Computed values

compound & space group & system & theory & remark & result & observed \\
\hline
YSbSe$_3$ & Cc, monoclinic & - & DFT-PBEsol & - & V/N 25 Å3/atom & - \\
NaNbS$_2$ & P$\bar{6}$m2, hexagonal & (0001) in-plane biaxial strain of -3%, no out-of-plane cell relaxation & DFT-PBEsol & doubtful & m$_h$* (harmonic average over directions) 0.716 m₀ & - \\
Fe$_6$Al$_2$GaB$_6$ & C2/m, monoclinic & - & PBEsol+DMFT & - & largest paramagnetic-state d-shell local moment at long times 0.691 Bohr magnetons; max. d-shell μ$_{inst}$ 1.780 Bohr magnetons; effective mass enhancement 2.116 & - \\
Al$_3$B$_3$N$_3$SbP$_2$ & P31m, trigonal & +1.5% biaxial strain parallel to (0001) & WC & - & calculated minimum direct energy gap 0.478 eV & - \\
Pt$_2$Sn$_3$ & P2$_1$/m, monoclinic & (010) in-plane biaxial strain of +3%, no out-of-plane cell relaxation & DFT (r2SCAN) & - & average nearest-neighbor distance ⟨d$_{NN}$⟩ 2.713 Å; d$_{min}$(Pt–first shell) 2.703 Å; longest Pt bond length in the first coordination shell 3.561 Å & - \\
NaLi$_3$PtO$_4$ & P1, triclinic & - & r²SCAN+rVV10 & - & formation energy per atom -1.4 eV atom⁻¹ & - \\
MgPd4Cu4 & I4/mmm & - & PET-OMat-S (machine-learned potential) & - & Voigt–Reuss–Hill shear modulus 48.75 GPa; VRH Young's modulus 130.3 GPa; C$_{11}$ 210.2 GPa; C$_{12}$ 68.24 GPa; C$_{13}$ 114.5 GPa; C$_{33}$ 177.9 GPa & - \\
Sr$_2$MgPd$_4$Sb$_3$ & P$\bar{4}$m2, tetragonal & (100) in-plane biaxial strain of +3.6%, no out-of-plane cell relaxation & DFT (r2SCAN) & - & electronic density of states near the Fermi level (within about 0.2 eV) 0.430 states/eV per atom; mean in-plane normal stress in the tension-positive convention 5.697 GPa & - \\
W2MoNi & Fm-3m & - & EAM (force field) & without LO-TO splitting & top zone-centre optical mode 214 cm⁻¹ & - \\
Ag2CdSnSTe3 & Cm & Cm order with 67% unlike pairs & hybrid DFT (HSE06) & - & calculated electronic band gap 0.6 eV & - \\
In$_2$AsPO$_6$ & R3m, rhombohedral & - & hybrid DFT (HSE06) & - & calculated minimum direct energy gap 3.779 eV & - \\
Gd$_4$BiSbN$_4$ & P4/mmm, tetragonal & cell parameters taken from Gd$_4$BiSbO$_4$ & DFT (r2SCAN) & - & net magnetic moment μ 2.5 μ_B/atom & - \\
MgAu2Zn6 & C2/m & - & SevenNet-0 (machine-learned potential) & - & formation energy per atom -0.2 eV atom⁻¹ & - \\
Sn$_6$S$_2$PoTe$_3$ & C2/m, monoclinic & - & SOGGA & - & V/N 28 Å3/atom & - \\
PbMg$_2$Cl$_6$ & P$\bar{3}$1m, trigonal & - & DFT-PBEsol & - & V/N 25 Å3/atom & - \\
germanium(IV) selenide & Fdd2, orthorhombic & -1.2% biaxial strain parallel to (100) & DFT (r2SCAN) & - & calculated electronic band gap 1.9 eV & unstrained GeSe2 (amorphous, glass): optical gap 2.24 eV (approximate) \\
Hf2TiIrO8 & C2/m & -3% biaxial strain in the (001) plane & DFT (r2SCAN) & - & electronic density of states near the Fermi level (within about 0.4 eV) 0.231 states/eV per atom; spin polarization P close to the Fermi level -70.60 %; max. atomic spin moment m$_s$ 0.642 Bohr magnetons; E$_{strain}$ 19.71 meV atom⁻¹; mean in-plane normal stress in the tension-positive convention -8.735 GPa & - \\
CuSnBi & R$\bar{3}$m, rhombohedral & - & DFT (r2SCAN) & - & calculated electronic band gap 0.0 eV & - \\
GaBP$_2$ & R3m, rhombohedral & - & DFT (r2SCAN) & - & density ρ 3.744 g/cm3; average nearest-neighbor distance ⟨d$_{NN}$⟩ 2.090 Å; lattice parameter a 3.529 Å; c-axis lattice parameter 35.16 Å; mean first-shell distance ⟨R⟩ for the P site 2.162 Å & - \\
La$_4$SbAs$_2$Te & P2/m, monoclinic & - & TM & - & V/N 31 Å3/atom & - \\
U$_2$RuC$_2$ & I4/mmm, tetragonal & - & MGGAC & - & net magnetic moment μ 0.4 μ_B/atom & - \\
ZnCdAl4O8 & F-43m & at 8 GPa & N12-SX & - & calculated electronic band gap 5.5 eV & - \\
Cs2PdIClBr2 & Pm & - & r²SCAN+rVV10 & doubtful & conduction-band effective mass 0.83 m₀ & - \\
ordered InAs$_{0.2}$Sb$_{0.8}$ & R$\bar{3}$m, rhombohedral & - & DFT-PBEsol & - & formation energy per atom 0.0 eV atom⁻¹ & - \\